Simulation summary

Formula & Symmetry & Case & Theory & Total spin moment m_s of the cell [μ_B] & Maximum local spin moment [μ_B] \\
\hline
Tl3AsSe3 & R3m & I substituting for Se, 1 in 12 & r2SCAN & 0.999 & 0.180 \\
SnSeO4 & Pnma & Fe substituting for Sn, 1 in 4 & BLYP & 4 & 3.468 \\
K3Mn2Cl7 & I4/mmm, no. 139 & neutral potassium vacancy (12-fold site), 24-atom cell & PBE & 19 & 4.179 \\
Hf3Ge3N8 & Imm2, no. 44 & carbon substitutional on nitrogen (next to 2 Ge and 2 Hf), 1 in 16 & r2SCAN+D3(BJ) & 1 & 0.390 \\